Crystal	Symmetry	System	Functional	Result
monoclinic NbVS₅	P2₁/m, monoclinic	atomically thin sheet, 1L	HSE12s+SOC	DOS near EF (about ±0.2 eV) 0.162 states/eV per atom
orthorhombic CaTi₂O₄	Cmcm, orthorhombic	-	GFN1-xTB (tight binding)	bulk modulus 91 GPa
hexagonal Zr₁₀In₃Bi₃	P-62m, hexagonal	-	r²SCAN+SOC	DOS near EF (about ±0.4 eV) 0.639 states/eV per atom
La₈PdSn₂	-	thin (001)-oriented layer, thickness ≈ 13 Å, indices referred to the ordered cell	PBEsol	DOS near EF (about ±0.2 eV) 1.117 states/eV per atom